{"compound": "trigonal SrCa2Te3", "space_group": "P-3m1, no. 164", "method": "WC", "strong-absorption onset (α = 10 μm⁻¹) [eV]": 2.594, "spectral reflectance at 589 nm [%]": 26.22, "real part of the complex refractive index at 589 nm": 3.099, "imaginary refractive index (589 nm)": 0.000, "real part of the complex refractive index at 193 nm": 1.345, "imaginary refractive index (193 nm)": 2.393}
{"compound": "Mg2HgZnSeTe3", "space_group": "Amm2", "method": "HSE06", "volume per atom [Å³/atom]": 31.0}
{"compound": "rhombohedral ordered Sc2Se1.5Te1.5", "space_group": "R-3m, no. 166", "method": "r2SCAN+rVV10", "remark": "doubtful: it includes the strain energy of another functional's geometry", "ΔE_f [eV per atom]": -1.64}
{"compound": "tetragonal Rb2MgBr2Cl2", "space_group": "I4/mmm, no. 139", "method": "LDA", "electron band mass [m₀]": 0.34}
{"compound": "rhombohedral Na3Ag3Sb2", "space_group": "R-3m, no. 166", "method": "AM05", "ΔE_f [eV per atom]": -0.22}
{"compound": "WNiRu", "space_group": "Cmmm", "method": "SG4", "density of electronic states g(E) within roughly 0.2 eV on either side of the Fermi level [states/eV per atom]": 1.060}
{"compound": "ZnCdTe2", "space_group": "P-4m2", "system": "+1.5% uniaxial strain along [110]", "method": "LDA", "harmonic average of the effective mass of holes over crystal directions [m₀]": 0.143}
{"compound": "rhombohedral Ti3Te4", "space_group": "R-3, no. 148", "system": "-2% biaxial strain in the (0001) plane", "method": "HISS+SOC", "volume per atom [Å³/atom]": 27.4}
{"compound": "monoclinic Na3CrH6", "space_group": "C2/m, no. 12", "system": "-1.5% biaxial strain in the (001) plane, other dimensions held", "method": "LDA", "electron band mass [m₀]": 0.91}
{"compound": "cubic HfPdCoGa", "space_group": "F-43m, no. 216", "method": "MACE-MPA-0 (machine-learned potential)", "volume per atom [Å³/atom]": 14.9}
{"compound": "trigonal HfPt3Se5Te3", "space_group": "P3m1, no. 156", "method": "LDA", "remark": "doubtful: it includes the strain energy of another functional's geometry", "ΔE_f [eV per atom]": -0.49}
{"compound": "tetragonal Mg2Sc2Co", "space_group": "I4/mmm, no. 139", "system": "at 2 GPa", "method": "PBEsol", "remark": "doubtful: the k-mesh, or the interpolation on it, may be too coarse", "largest single-site spin moment (m_max) [μB]": 0.625}